HSE06 hybrid DFT predicts that a (100) slab of Al4Ga2La [Cmmm] (10.6 Å thick film) has a work function of 3.98 eV. SOGGA gives neutral F at an interstitial site (F(i)) in ordered Ga0.25Al0.75P0.5As0.5 [R3m] (32-atom supercell, elemental reference states) a formation energy of -2.10 eV. HSE06 hybrid DFT predicts that N substituting for S (4-fold site) in V3S4 [P63/m] (1 in 16) has a density of states within about 0.4 eV of the Fermi level of 0.214 states/eV per atom. HISS predicts that a (110) slab of half-Heusler RuVSb (6.3 Å thick film) has an electron affinity of 4.12 eV. r2SCAN meta-GGA gives a (0001) slab of Mn3C2 [R-3c] (6.6 Å thick film) a mean distance to the nearest neighbour of 1.906 Å, a distance between the film's outermost nuclei of 6.047 Å and a shortest distance between two atoms of 1.849 Å. DFT (PBEsol) predicts that a neutral Sr interstitial in SrAlNbO5 [C2/c] (32-atom cell, from the pure elements) has a formation energy of 0.95 eV. HSE06 hybrid DFT predicts that a neutral F interstitial in ScVO3 [Pnma] (40-atom cell, from the pure elements) (remark: doubtful: it includes the strain energy of another functional's geometry) has a formation energy of -0.54 eV. WC gives Sc4CS3 [Cmmm] a density of states within about 0.4 eV of the Fermi level of 0.333 states/eV per atom. HSE06 hybrid DFT gives chalcopyrite magnesium germanium diarsenide a theoretical widest gap near the Fermi level of 1.513 eV and a theoretical gap between filled and empty levels of 1.513 eV. r2SCAN meta-GGA predicts that a (010) slab of GdNbO4 (gadolinium orthoniobate) [P2/c] (10.9 Å thick film) has a magnetic moment of 1.17 μB/atom. TASK predicts that InSc3S6 [R3] has a theoretical widest gap near the Fermi level of 2.302 eV and a theoretical gap between filled and empty levels of 2.302 eV. r2SCAN+D3(BJ)-ATM predicts that a (10-11) slab of Pd4Mo [R-3m] (4.7 Å thick film) has a theoretical band gap of 0.00 eV. DFT (PBEsol) gives Ti3V2CrC6 [C2/m] a density of states within about 0.4 eV of the Fermi level of 0.437 states/eV per atom. HSE06 hybrid DFT predicts that BaLi4As2 [R-3m] has a volume of 20.5 Å³/atom. DFT (PBEsol) gives a (010) slab of Cu2GeO3 [Cc] (5.3 Å thick film) an electron affinity of 5.02 eV. EAM (force field) gives a (101) slab of Ni5Co [P4/mmm] (11.9 Å thick film) a surface energy of 2.08 J/m2. HSE06 hybrid DFT predicts that the neutral Ga vacancy (VGa) (next to 4 As) in ordered In0.25Ga0.75P0.25As0.75 [Pmm2] (32-atom supercell, elemental reference states) (remark: doubtful: it includes the strain energy of another functional's geometry) has a formation energy of 4.30 eV. r2SCAN+SOC predicts that O substituting for H (OH) (12-fold site) in Ba2H3Br [P-3m1] (dopant: O, 16.7%) has a net spin moment of the cell of 0.956 μB, a largest spin moment on one atom of 0.459 μB and a largest orbital moment on one atom, in size of 0.018 μB. optPBE-vdW gives a (001) slab of MnCu4Se4 [I-42m] (5.6 Å thick film) a density of states within about 0.2 eV of the Fermi level of 0.592 states/eV per atom, a spin polarisation near the Fermi level of 88.75 % and a largest spin moment on one atom of 3.281 μB. HSE06 hybrid DFT gives the neutral Ga vacancy (VGa) (5-fold site) in Ga6Sr [P4/mmm] (28-atom supercell, Ga-rich conditions) (remark: doubtful: it includes the strain energy of another functional's geometry) a formation energy of 0.98 eV. HSE06 hybrid DFT gives a (110) slab of InAgAu [I4mm] (10.1 Å thick film) (remark: doubtful) a work function of 4.44 eV. SCAN gives a neutral Pt-on-W antisite (PtW) in Pt5W [R32] (24 atoms/cell) a density of states within about 0.4 eV of the Fermi level of 0.933 states/eV per atom. DFT (PBEsol) predicts that Ga substituting for Si (9-fold site) in ScRuSi [P-62m] (1 in 9) has a density of states within about 0.4 eV of the Fermi level of 0.313 states/eV per atom. HSEsol predicts that a (001) slab of MgCa2O3 [Immm] (19.5 Å thick film) has a theoretical band gap of 3.24 eV. DFT-LDA gives CuGaSnSe4 [I-4] a theoretical widest gap near the Fermi level of 0.391 eV and a theoretical gap between filled and empty levels of 0.391 eV. When CuGaSnSe4 (tetragonal) is measured, the band gap is 1.42 eV. BEEF-vdW gives CuAg4 [P4/mmm] a density of states within about 0.4 eV of the Fermi level of 0.285 states/eV per atom. r2SCAN meta-GGA predicts that a (100) slab of SnGaCu2La [P4/nmm] (10.9 Å thick film) (remark: doubtful: the cells may differ in a second way, such as a distortion that only some of them made, so their differences needn't come from the stated change) has a work function of 3.97 eV. r2SCAN meta-GGA predicts that neutral Cu at an interstitial site (Cu(i)) in monoclinic tungsten diphosphide (36 atoms/cell) (remark: doubtful: the average over energy may be far from the value at the Fermi level itself, and can even change the other way) has a density of states within about 0.4 eV of the Fermi level of 0.269 states/eV per atom. r2SCAN meta-GGA gives a (11-20) slab of LaKSSe [R3m] (6.5 Å thick film) an ionization potential of 4.30 eV. HSE06 hybrid DFT predicts that Ga substituting for Cu (GaCu) in L10 CuAu [P4/mmm] (on 1 of 16 sublattice sites) (remark: doubtful: it relaxed to a cell whose proportions differ from the given one's by over 8%) has a density of states within about 0.4 eV of the Fermi level of 0.242 states/eV per atom. EV93 gives Gd substituting for Cd (GdCd) in zinc-blende cadmium(II) sulfide (on 1 of 16 sublattice sites) (remark: doubtful) a net spin moment of the cell of 6.829 μB and a largest spin moment on one atom of 6.547 μB. HSE06 hybrid DFT predicts that the (110) surface of CaLa2Ni2 [Cmmm] (12.1 Å film) has a theoretical band gap of 0.00 eV.